Computed values

When Cs2K2Cu3Ag [Pmm2] is calculated with DFT (PBEsol), the volume is 35 Å³ per atom.
We ran MACE-MPA-0 (machine-learned potential) on NbRuIrCo [Pmmm] (remark: without LO-TO splitting) and found that its highest phonon wavenumber at q = 0 (without LO–TO splitting) is 200 cm^-1.
When MgHfZn₂ [Fm3̄m] is calculated with HSE12, the lowest ω_opt(Γ) (< 0 if imaginary) is 145.6 cm^-1.
We ran DFT (r2SCAN) on LaCoPoO₆ [P312] (biaxially strained by +1.5% in the (0001) plane) and found that its lowest ω_opt(Γ) (< 0 if imaginary) is 114.6 cm^-1, its ε∞ (isotropic average) is 6.074 and its long-wavelength index of refraction (isotropic average) is 2.465.
When RbK₃Na₂As₂ [P3m1] is calculated with DFT (r2SCAN), the electron band mass is 0.14 m₀.
When YNbO4 [P2/c] is calculated with DFT (r2SCAN), the lowest ω_opt(Γ) (< 0 if imaginary) is 138.7 cm^-1, the direction-averaged lattice contribution to the thermal conductivity at 300 K is 6.999 W/(m K) and the average lattice thermal conductivity of the isotopically pure crystal at 300 K is 7.002 W/(m K).
We ran PET-OMat-S (machine-learned potential) on AuGeP [R3m] and found that its volume is 19 Å³ per atom.
We ran DFT (PBEsol) on Ca₃ZnO₄ [Pm] and found that its incompressibility is 93 GPa.
When CdI2-type SiS2 [P-3m1] (-1.5% biaxial strain in the (0001) plane) is calculated with BEEF-vdW, the calculated bandgap energy is 1.5 eV.
When ZrGe2O6 [P-31m] is calculated with DFT (LDA), the volume is 10 Å³ per atom.
We ran DD-RSH-CAM on ReO3-type calcium hexafluorozirconate (under biaxial strain of +2.4% in the (001) plane, other dimensions fixed) and found that its calculated bandgap energy is 14.3 eV.
We ran DFT (r2SCAN) on BeAg₂TiSe₄ [I4̄] (at 3 GPa) (remark: without LO-TO splitting) and found that its highest phonon wavenumber at q = 0 (without LO–TO splitting) is 474 cm^-1.
We ran DFT (PBEsol) on HfTiRuPtSb₂ [Cc] and found that its volume is 20 Å³ per atom.
We ran DFT (LDA) on BeCd₂STe₂ [I4̄m2] (remark: without LO-TO splitting) and found that its highest phonon wavenumber at q = 0 (without LO–TO splitting) is 468 cm^-1.
When Sc₂SSe₂ [Immm] is calculated with DFT (r2SCAN), the hole conductivity effective mass (directional harmonic mean) is 0.332 m₀, the GH is 37.51 GPa, the E_Hill is 92.09 GPa, the VRH Poisson's ratio is 0.227 and the polycrystalline longitudinal sound velocity is 5.160 km s⁻¹.
When BaGaPO [P3m1] is calculated with DFT (PBEsol), the hole conductivity effective mass (directional harmonic mean) is 0.237 m₀, the GH is 31.19 GPa, the E_Hill is 80.99 GPa, the second-order elastic constant C11 is 120.2 GPa and the second-order elastic constant C12 is 44.13 GPa.